Calculations on dehydrated dioptase (copper metasilicate) with HSE yield a sizes of the largest moments within atomic spheres (Cu) of 0.75 μB. Calculations on Na$_{3}$Ce$_{3}$InS$_{8}$ (R$\bar{3}$m, no. 166) with HSE yield a sizes of the largest moments within atomic spheres (Ce) of 0.98 μB. Calculations on Rb2Mg3PaF12 (R-3m) with HSE yield a sizes of the largest moments within atomic spheres (Pa) of 0.83 μB. Calculations on Ag$_{3}$CdF$_{7}$ (Cm, no. 8) with HSE yield a sizes of the largest moments within atomic spheres (Ag) of 0.57 μB and a sizes of the largest moments within atomic spheres (F) of 0.14 μB.